chalcopyrite copper indium telluride, H interstitial | the study of a defect (r2SCAN+rVV10, against HSE06's band edges) | defect formation energy at mid-gap under the most favorable growth conditions 1.98 eV
Li2Y14IrO14I18Cl (P-1), Ca on Y's site | the study of a defect (r2SCAN, against HSE06's band edges, with one trapped carrier's self-interaction removed) | defect formation energy at mid-gap under the most favorable growth conditions -0.41 eV